DFT results

compound & space group & functional & log moment slope with log volume & hydrostatic bulk modulus [GPa] \\
\hline
orthorhombic Al1 C1 V3 & Cmcm, No. 63 & DFT-r2SCAN & 10.1 & 172 \\